1. Hf4GaAl [P4/mcc]: r2SCAN volume 20 A^3/atom
2. Pt2ScSr [P4/mmm]: r2SCAN volume 21 A^3/atom
3. Li2Cu3Se4O14 [C2/c]: r2SCAN+U volume 13 A^3/atom
4. ZrTl2RbI8 [P-1]: r2SCAN+rVV10 volume 40 A^3/atom